## HfS₂Cl₂ (P1̄, triclinic)
rVV10 results
atomic volume: 23.6 Å³/atom